Simulation summary

a free-standing (112) film of 8 cation layers cut from tetragonal (P42/nmc) ZrO2, indexed on a 3.6 × 3.6 × 5.2 Å cell, with 1 × (O added as a peroxide) on each face per 37 Å² cell; PBEsol on r²SCAN+rVV10 geometries (remark: not checked against measurements; the bare film is only metastable); ΔE per O added as peroxide (from bare film + O2, ΔE < 0 favourable) -0.510 eV